DFT results

formula	symmetry	theory	mass density [g/cm^3]	energy relative to competing phases [meV per atom]	cohesive energy [eV per atom]
monoclinic Ba1 O7 Te3	P21/c	DFT (r2SCAN)	5.73	-6	4.17